DFT results

## monoclinic HfO₂, C-Ti pair (CO–TiHf), most favourable atomic arrangement for each defect charge
HSE06 hybrid DFT results
remark: its two charges lie on unlike sites or axes; not checked against measurements
(4+/2+) thermodynamic transition level above the valence band edge: 2.32 eV

## vacant O site near the interface of the Hf₀.₅Zr₀.₅O₂/SiO₂ stack on the (001) face of Si, 2.3 Å into the amorphous SiO2 from interface 3, the second interface of SiO2 with Hf0.5Zr0.5O2, at a site bonded to 2 Si, Fermi level at the VBM of Si, against O2 molecules
r2SCAN meta-GGA results
remark: one site in one model; includes a wider rearrangement of the stack; not converged with the cell's size; not checked against measurements
ΔEf, charge state +2: 6.60 eV

## shorted FeCAP made of (001)-oriented Pca21 Hf₀.₅Zr₀.₅O₂ and W(110) electrodes, 8 cation planes thick, ordered alloy, bcc W strained to fit the film, abrupt single-domain model, polarization counted from cubic fluorite, with 1/2 N added for each outermost cation at its top interface, at the bottom electrode
RPBE on r2SCAN+rVV10 geometries results
remark: the same calculation in r2SCAN+rVV10 missed its lab check; includes any change in the interface's bonding
electron barrier with polarization pointing away from the electrode minus that with it pointing toward the electrode: -0.28 eV

## breakup of surface-bound CCHC into adsorbed CHC and a C adatom on the (111) face of rhodium already carrying 13.9 oxygen atoms per square nanometer, 1.01 nm² surface supercell
harmonic transition-state theory on RPBE//rev-vdW-DF2 results
remark: an adsorbed atom has sunk below the surface; the saddle has no imaginary mode on a rigid slab; the surface itself rearranges; the layer rearranges into a higher form than its reference, and a lower one may exist; the barrier may be too low, as DFT didn't follow the whole path
log10 of the reverse rate constant in s⁻¹ at 300 °C, per site at unit coverages: -3.9

## B in place of Al paired with O in place of N at the 180° domain wall on (10-10) in wurtzite AlN, the zigzag inversion boundary IDB*, charge +1, defect at (0.333, 0.667, 0) and (-0.333, 0.333, 0) of the non-polar parent's cell, one defect per 93 Å² of wall, wall moving held flat
r2SCAN on r2SCAN+rVV10 geometries results
remark: not checked against measurements
activation energy for motion of an equal area of pristine domain wall: 3.110 eV

## isolated Al atom dissolved in a-SiOₓ of composition x = 1.75, defect charge 0, energetically preferred site of each cell, arithmetic mean over cells
PBEsol on r2SCAN geometries results
remark: not checked against measurements; the glass is a bond-switching model
formation energy in the Al-rich limit (bulk Al reference): 2.23 eV
E_sol (ref. free Al atom): -1.57 eV

## amorphous form of InGaZnO₄, Ga atom (bonded to 4 O; 3.06 Å from the defect) at interstitial H (charge +1; as a hydroxyl; nearest metals Ga at 2.4 Å, Zn at 2.6 Å, Ga at 2.6 Å, Ga at 3.1 Å and Zn at 3.1 Å)
r2SCAN meta-GGA results
remark: such values missed their lab check; a learned potential made the glass
⁷¹Ga quadrupolar coupling constant C_Q: 16.6 MHz
electric field gradient asymmetry parameter: 0.78

## the gas-phase ion-pair formation e⁻ + SiMe3(CH2tBu) → SiMe3⁻ + CH2tBu⁺ (rearranged) + e⁻
ωB97M-V//ωB97X-D3(BJ) results
remark: not checked against measurements
0 K thermochemical threshold energy: 9.30 eV

## tetragonal PbTiO₃, Co incorporated on the Ti sublattice (CoTi), Δμi = 0 for all elements, relative to the elemental phases
rev-vdW-DF2 with HSE06 band edges results
remark: not checked against measurements
defect formation energy E^f for a mid-gap Fermi level: 6.87 eV
favoured charge state with the Fermi energy at the middle of the band gap: -1 e

## gaseous PCl2(SH), name: dichloro(sulfanyl)phosphine
ωB97M-V without VV10//ωB97X-D3(BJ) results
remark: not checked against measurements
average static electronic dipole polarizability: 11.5 Å³

## Ta₄N₅ (I4/m, no. 87), Cu incorporated on the N sublattice (CuN), energetically preferred site among the inequivalent ones
r2SCAN meta-GGA results
remark: not checked against measurements
E_sol(Cu) vs. bulk Cu and N₂: 3.88 eV

## reaction dmap* → CH3CHCH2N(CH3)CH3* + O* on Al-terminated θ-CuAl2(001), dmap: 1-dimethylamino-2-propoxide
rev-vdW-DF2 results
remark: a structure isn't fully relaxed
C-O bond length in the transition state (breaking bond): 2.05 Å
magnitude of the imaginary vibrational wavenumber at the saddle point, slab kept rigid: 325 1/cm
Q_ads^TS (Bader, net): -1.57 e
ΔE_ZPE‡ for the forward reaction: -0.13 eV

## freestanding (001)-oriented Hf₀.₅Zr₀.₅O₂ thin film 7 cation layers thick, cut from the ferroelectric orthorhombic Pca2_1 phase, polar c axis, alternating Hf/Zr layers, bare surfaces named for the polarization before relaxation
LDA on r2SCAN+rVV10 geometries results
remark: not checked against measurements
parent bulk phase energy with the monoclinic (P21/c) bulk set to zero: 43.9 meV per cation

## gas-phase dissociative ionization e⁻ + AlMe(O2CH) → Al(O2CH)⁺ + CH3 + 2 e⁻
B2GP-PLYP-D3(BJ)//ωB97X-D3(BJ) results
remark: not checked against measurements
0 K thermochemical threshold energy: 10.03 eV

## Si(100)-2×1 saturated with one OH and one H per dimer (OH groups aligned on one side of the row), band of the N-C stretch of CH2 bonded to C and N (mixed with the N-C stretch of CH3 bonded to N; skeletal bend at Hf bonded to three N and O; one mode per cell) at the reacting site after the step O-H* + Hf(NEtMe)4 → O-Hf(NEtMe)3* + HNEtMe, 1.2 nm² supercell
r2SCAN+rVV10 results
remark: the product may have lower forms
avg. bond length (stretching bonds): 1.470 Å
Cartesian spring constant between the bonded atoms along the internuclear axis: 17.1 eV/Å²
weight of the assigned motion in the band: 19 %

## amorphous In-Ga-Zn oxide (In:Ga:Zn = 2:2:1), In atom (neighbours O at 2.04, 2.11, 2.14, 2.14 and 2.33 Å; nearest metal Ga at 2.90 Å), defect-free, quenched sample 6
HSE06 ΔSCF on r2SCAN geometries results
remark: not checked against measurements; a learned potential made the glass
XPS chemical shift ΔEb of the In 3d level relative to its mean in the defect-free film: -0.01 eV